DFT results

| Compound | Space group | System | Theory | Remark | Result |
|---|---|---|---|---|---|
| CaF2 | Fm-3m, cubic | fluorite structure, uniaxial tension along [100], all other stress components relaxed | DFT (r2SCAN) | past the first instability in r2SCAN | spacing of the F-F neighbours stretched most by the load at 27.5% strain in tension 3.465 Å; spacing of the F-F neighbours stretched most by the load at 30% strain in tension 3.533 Å; spacing of the F-F neighbours stretched most by the load at 32.5% strain in tension 3.601 Å; spacing of the F-F neighbours stretched most by the load at 35% strain in tension 3.669 Å; spacing of the F-F neighbours stretched most by the load at 37.5% strain in tension 3.737 Å; spacing of the F-F neighbours stretched most by the load at 40% strain in tension 3.804 Å |
| gas-phase reaction ScCl2(NEtMe) → ScCl2 + NEtMe | - | - | a collision-limit estimate on ωB97M-V//PBE0-D3(BJ) | not checked against measurements | upper bound on log10(k∞/s⁻¹) at 200 °C -20.8; upper bound on log10(k∞/s⁻¹) at 300 °C -13.8; upper bound on log10(k∞/s⁻¹) at 400 °C -8.9 |
| CHOH adsorbed on Ir(111) already carrying 7.8 CH adsorbates per square nanometre | - | in-plane cell area 1.03 nm² | rev-vdW-DF2 | this method missed its lab check on clean surfaces | formation energy (gas-phase references: CH4, H2O, H2) 1.28 eV; change in E_ads with respect to the pristine surface (positive = less strongly bound) 0.35 eV |
| a-SiOₓ (x = 1.5, Si44O66 model) | - | reaction Si-Si + HF → Si-F + H-Si of one molecule with one Si-Si bond, scission of a representative 2.33 Å Si–Si bond, attacked end attached to 1 O and 3 Si, leaving end to 3 O and 1 Si at 105°, 110° and 115° relative to the scissile bond | r2SCAN+rVV10 | the glass is a bond-switching model | computed zone-centre energy gap of the cell prior to the molecule's arrival 3.02 eV; computed Γ-point electronic gap of the cell in the initial state (molecule in place, not yet reacted) 3.06 eV; computed Eg (Γ point, TS) 3.07 eV; computed band gap Eg of the simulation cell (Γ point, product) 3.01 eV |
| Ta | Im-3m, cubic | freestanding (110) thin film (t = 0.7 nm), 3-atomic-layer slab, ordered Cl adsorption on the top side at a coverage of 6.5 × 10¹⁴ atoms/cm² | PBEsol + non-self-consistent spin-orbit coupling on rescaled r2SCAN geometries | - | N(EF) per atom of the conductor 1.12 states/(eV atom) |
| B–H bond cleavage in adsorbed BH on Rh(211), leaving B* and H* | - | - | optB88-vdW//rev-vdW-DF2 | not checked against measurements | reaction energy for separately adsorbed reactants and products -0.30 eV |
| amorphous InGaZnO4 (a-InGaZnO4) | - | Zn atom (bonded to 4 O; to 5 O without the defect; 2.34 Å from the defect) at interstitial H (charge +1; as a hydroxyl; nearest metals Zn at 2.3 Å, Zn at 2.3 Å, Zn at 2.6 Å, Zn at 2.6 Å and In at 2.8 Å) | DFT (r2SCAN) | such values missed their lab check; a learned potential made the glass | QCC C_Q for Zn-67 19.2 MHz; asymmetry parameter of the nuclear quadrupole interaction 0.64 |
| monoclinic ZrO2 | P2_1/c, monoclinic | Te-on-O substitution, O site in a shell of 3 Zr, mean radius 2.09 Å, charge states 0 and -1 with net moments of 0 μB and 1 μB respectively | DFT (r2SCAN) | - | configuration coordinate displacement ΔQ for the 0/-1 transition 1.58 amu^½ Å; largest shift in atomic position between the relaxed 0 and -1 charge states 0.15 Å |
| one Ag atom on defective free-standing monolayer 1H-MoS2 (a single V_S in the upper face) under 2% biaxial tension | - | adsorbed from below | r2SCAN+rVV10 | this method missed its lab check | vertical displacement from the sheet midplane, upward positive -3.36 Å |
| hydroxylated anatase TiO2(001) surface (4.7 terminal OH/nm²) | - | Ti atom (in C9H21O3Ti; bonded to 3 O, and to 2 O of the surface) of the adsorbed product of the step O-H* + Ti(OiPr)4 → O-Ti(OiPr)3* + iPrOH, adsorbed at an areal density of 0.78/nm² | PBEsol ΔSCF on r2SCAN+rVV10 geometries | its lab check passed, but had no case like this; the real surface's full reconstruction is left out; its calibration, in a metal, may not carry over; the product may have lower forms; less sure for a transition metal in a compound | Ti 2p3/2 XPS peak position on a binding-energy scale zeroed at the adsorbate-free surface's vacuum level and calibrated with one measured line 462.16 eV |
| the gas-phase dissociative ionization e⁻ + SbHF2 → SbHF⁺ + F + 2 e⁻ | - | - | r2SCAN-D4//ωB97X-D3(BJ) | not checked against measurements | thermochemical threshold at 0 K 13.43 eV |
| aqueous cleavage of the Si-O bond of SiF2-O in the ring SiF2O(SiH2O)3 (a cluster model of SiO2) by HF | - | associative pathway, 3 additional explicit waters, etchant concentration 1 mol/L | LC-ωPBE-D3(BJ)/SMD//B3LYP-D4 | this method missed its lab check | Gibbs free energy of the fourth intermediate (adduct) relative to the separated reactants at 25 °C 29.8 kJ mol⁻¹; ΔG(isolated reactants → Si–O cleavage TS4) at 25 °C 42.2 kJ mol⁻¹; Gibbs free energy change from the separated reactants to the product complex at 25 °C 27.0 kJ mol⁻¹ |